Calculations on Ga$_{4}$PAs$_{2}$Sb (Pm) ((001) in-plane biaxial strain of -2.4%) with GFN1-xTB (tight binding) yield an energy relative to the unstrained cell of 10.49 meV/atom and a mean in-plane stress, positive in tension of -2.866 GPa.